Computed values

Formula	Symmetry	Method	Result
CsGe	I4_1/acd, no. 142	DFT-r2SCAN	mean Bader basin volume V_Bader of Cs 40.7 Å3; mean Bader basin volume V_Bader of Ge 37.4 Å3
Sr6BiAs2I3	C2/m	r2SCAN+rVV10	mean Bader basin volume V_Bader of Sr 21.5 Å3; mean Bader basin volume V_Bader of Bi 57.8 Å3; mean Bader basin volume V_Bader of As 47.5 Å3; mean Bader basin volume V_Bader of I 54.3 Å3
Ir2SrTa2	I4/mmm, no. 139	DFT-r2SCAN	mean Bader basin volume V_Bader of Sr 17.8 Å3; mean Bader basin volume V_Bader of Ta 16.2 Å3; mean Bader basin volume V_Bader of Ir 28.1 Å3
Ga3MnRh4	Pmmm, no. 47	DFT-r2SCAN	mean Bader basin volume V_Bader of Mn 10.1 Å3; mean Bader basin volume V_Bader of Rh 16.5 Å3; mean Bader basin volume V_Bader of Ga 10.9 Å3